Calculated properties

Sc2SiSe [R-3m] by DFT (r2SCAN) → average volume per atom 21 Å3/atom
NiCo2Zr2 [Immm], +0.8% (001) biaxial strain by DFT (r2SCAN) → a-axis length 3.986 Å, lattice constant b 5.073 Å, c 7.415 Å, calculated density 7.952 g/cc, avg. NN distance r_NN 2.422 Å, smallest first-neighbour distance of cobalt 2.268 Å
Pb7SSe5Te [R3m], +3% [0001] uniaxial strain, lateral dimensions fixed by DFT (LDA) → calculated band-gap energy 0.3 eV
PbTiAs2O8 [C2/m] by SCAN → electron effective mass m* 1.26 m0